Calculations on ZrSe₂ (space group #160) (on the lattice of MoSe2) with rVV10 yield an average DOS within approximately ±0.2 eV of the Fermi level of 0.498 states/eV per atom and an average vF of 2.772 10⁵ m/s.
Calculations on infinite-layer LaNiO₂ with GGA-PBEsol yield an average DOS within approximately ±0.2 eV of the Fermi level of 0.316 states/eV per atom, an average vF of 4.861 10⁵ m/s, a spin polarization ratio near the Fermi energy of -8.76 % and a largest atomic spin magnetic moment of 0.119 μB.
With r²SCAN, we obtain for TiRh4Zn2Ge (space group P4/mmm) (-2% biaxial strain in the (001) plane) an average DOS within approximately ±0.2 eV of the Fermi level of 0.228 states/eV per atom and a half-trace of the in-plane stress tensor (compression negative) of -3.197 GPa.
Calculations on Re₃S₂Se₂Te₂ (space group #156) with r2SCAN+rVV10 yield an average DOS within approximately ±0.2 eV of the Fermi level of 0.809 states/eV per atom.
With GGA-PBEsol, we obtain for Ba₂Ca₂ZnCu (space group #38) an average DOS within approximately ±0.2 eV of the Fermi level of 1.011 states/eV per atom.
Calculations on Nd2Co2Al (space group Immm) (at 5 GPa) with r²SCAN yield an average DOS within approximately ±0.2 eV of the Fermi level of 0.876 states/eV per atom, a spin polarization ratio near the Fermi energy of 25.72 % and a largest atomic spin magnetic moment of 2.872 μB.
With AM05, we obtain for TaNbN₂ (space group #164) (+1.5% biaxial strain in the (11-20) plane) an average DOS within approximately ±0.2 eV of the Fermi level of 0.240 states/eV per atom, a strain energy per atom of 9.452 meV/atom and a half-trace of the in-plane stress tensor (compression negative) of 9.870 GPa.
With GGA-PBEsol, we obtain for SrRu2SiP (space group I4mm) an average DOS within approximately ±0.2 eV of the Fermi level of 0.448 states/eV per atom.